First-principles data

With r2SCAN+U, we obtain for zinc chromium fluoride (ZnCrF5) (space group C2/c) a calculated density of 4.19 g cm⁻³ and a decomposition energy ΔE_d (compound minus competing phases) of 58 meV/atom.

Calculations on LaCdAl (space group C2/m) with r²SCAN yield a modulus of rigidity (G) of 37 GPa and a Young's modulus of elasticity of 92 GPa.

Calculations on barium niobium oxide (Ba4Nb3O10) (space group I4/mmm) with r²SCAN yield a calculated density of 6.54 g cm⁻³, a decomposition energy ΔE_d (compound minus competing phases) of 0 meV/atom, an E_coh of 6.37 eV atom⁻¹ and a Fermi-level density of states of 0.26 per eV per atom.

With r²SCAN, we obtain for magnesium zinc telluride (Mg2Zn3Te5) (space group C2) a computed E_g of 2.26 eV.